First-principles data

compound; space group; system; functional; result
Ca2Ta2O7; Fd-3m; Re substituting for Ca, 1 in 8; r2SCAN; substitutional energy 8.4 eV
Hf2Ge; I4/mcm; lithium-for-germanium substitution, 1 of 8 replaced; vdW-DF3-opt1; density of states within about 0.4 eV of the Fermi energy 0.631 states/eV per atom